DFT results

AcI3 (space group P63/m), temperature: 200; Boltzmann equation in PET-OMat (on a structure that the potential relaxed and DFT didn't); Λ50 at 200 K (phonon BTE, MLIP): 12.5 nm